Calculated properties

LuNbO₄ (P2/c) by PBE => average distance from Nb to its 6 nearest neighbors 2.040 angstrom